First-principles data

Within PBEsol ΔSCF on r2SCAN+rVV10 geometries, a surface Mo atom (bonded to 10 Mo, and to O of the adsorbate; 0.1 Å above the adsorbate-free surface's top heavy atom; one of 2 alike) beside the adsorbed product of the step OMe* → H2C=O* + H* (earlier: OMe is adsorbed alone) on pristine molybdenum (110) substrate (coverage 0.89 per nm²) (remark: the product may have lower forms) is found to have a BE(Mo 3d5/2) relative to the Fermi edge with single-line experimental calibration of 227.83 eV and a XPS chemical shift of Mo 3d5/2 from the substrate component of -0.06 eV.